When a Ga atom (neighbours O at 1.90, 1.94, 1.98 and 1.98 Å; H at 1.61 Å; nearest metal In at 2.97 Å; 1.61 Å from the defect) at an O vacancy holding one H (charge -1; as H on metal; the missing O was bonded to 2 In, 1 Ga and 1 Zn; nearest metals In at 2.1 Å, Ga at 2.1 Å, Zn at 2.2 Å, In at 2.3 Å and Zn at 3.3 Å) in amorphous InGaZnO4 is calculated with LAK on r2SCAN geometries (remark: such values missed their lab check; a learned potential made the glass; it may ionize in a larger cell; metals trap two of the electrons, and in HSE06 such forms are almost never as stable as charge +1), the ⁷¹Ga quadrupolar coupling constant C_Q is 14.0 MHz and the asymmetry parameter of the nuclear quadrupole interaction is 0.72.